According to r²SCAN, NiAl in C2/m has a shortest interatomic distance of 2.429 Å.

According to PBEsol, NiAl3 in C2/m has a shortest interatomic distance of 2.546 Å.

At the PBEsol level, Y3AlO6 in Cm shows a shortest interatomic distance of 1.769 Å.

According to PBEsol, Sc3Al2N5 in C2/m has a shortest interatomic distance of 2.077 Å.

According to PBEsol, monoclinic ZrO2 has a shortest interatomic distance of 2.050 Å.

According to PBEsol, W2Mo5 in C2/m has a shortest interatomic distance of 2.710 Å.

At the PBEsol level, HfZrCN in P21/m shows a shortest interatomic distance of 2.275 Å.

At the r²SCAN level, TiNbCN in C2/m shows a shortest interatomic distance of 2.124 Å.

At the PBEsol level, ordered GaAs0.5P0.5 in Cm shows a shortest interatomic distance of 2.344 Å.

At the r²SCAN level, ordered Ga0.8Al0.2As in Cm shows a shortest interatomic distance of 2.451 Å.

According to PBE, TiMoAl6 in C2/m has a shortest interatomic distance of 2.695 Å.